First-principles data

Q: What does HSE06 on r2SCAN geometries give for a Ga atom (bonded to 5 O; 4.00 Å from the defect) at interstitial H (charge +1; as a hydroxyl; nearest metals Zn at 2.5 Å, Ga at 2.6 Å, In at 2.6 Å, Zn at 2.9 Å and In at 3.1 Å) in InGaZnO$_{4}$ quenched into the amorphous state at 270 K ps⁻¹ (remark: such values missed their lab check; a learned potential made the glass; the sign means little, as η is near 1)?
A: The ⁷¹Ga quadrupole coupling C_Q (eQV_zz/h) is -16.3 MHz.